We ran r²SCAN+rVV10 on an Al atom (bonded to 2 C, and to N of the surface) of intact adsorbed AlEt3 on bare AlN(10-10) (coverage 1.08 per nm²) (remark: partly dissociated, with a bond stretched by over 18%; at best metastable, as a reacted form is lower) and found that its shortest bond length Al-C is 1.99 Å, its longest bond length Al-C is 2.00 Å, its bond length Al-N (to the surface) is 1.86 Å and its height above the adsorbate-free surface's top heavy atom is 1.9 Å.
When an Al atom (bonded to 2 C and Cl, and to Ge of the surface) of intact adsorbed AlMe2Cl on uncovered (100) face of Si0.5Ge0.5, reconstructed into asymmetric dimers with primitive (2×2) periodicity (adsorption density 0.82 nm⁻²) is calculated with r²SCAN+rVV10 (remark: one random arrangement of the alloy; at best metastable, as a reacted form is lower), the shortest bond length Al-C is 1.95 Å, the longest bond length Al-C is 1.96 Å, the bond length Al-Cl is 2.45 Å, the bond length Al-Ge (to the surface) is 2.54 Å and the height above the adsorbate-free surface's top heavy atom is 1.8 Å.